First-principles data

We ran r2SCAN+rVV10 on untwisted double-layer WSe<sub>2</sub> with staggered AbA BcB stacking order (under a vertical pressure of 2 GPa, sites lettered from the bottom, anions in capitals) (remark: not checked against measurements) and found that its electron transfer from the bottom layer to the top layer is 2.37 ×10¹² cm⁻².
We ran r2SCAN on HSE06 geometries on Cu on Hf's site in monoclinic HfO2 [P21/c] (charge +1, spin 1, about C1 symmetry, nucleus: O with 2 Hf at 2.06 to 2.09 Å and 1 O at 2.30 Å, 2.71 Å from the atom with the most spin) (remark: a lower, rearranged state exists; the ground state is unsure; in a test radical the isotropic part was over 25% off the all-electron value) and found that its isotropic part of the ¹⁷O hyperfine tensor is -43.9 MHz and its uniaxial hyperfine constant b of the oxygen-17 nucleus (A∥ = a + 2b) is -54.2 MHz.
We ran ωB97X-D3(BJ) on gaseous SbH2(OMe) (name: dihydrido(methoxo)antimony) and found that its centre-to-ligand Sb–H distance is 1.714 Å, its Sb–O distance is 1.954 Å, its H-Sb-H bond angle is 90 deg and its H–Sb–O angle is 96 deg.
When the ruthenium interstitial (Ru<sub>i</sub>) in ordered InAs<sub>0.25</sub>P<sub>0.75</sub> [P-43m] (an ordered alloy) is calculated with DD-RSH-CAM (remark: a lower state may be missing; a charge may not be stable; this method missed its lab check), the maximum stable charge state is 2 e.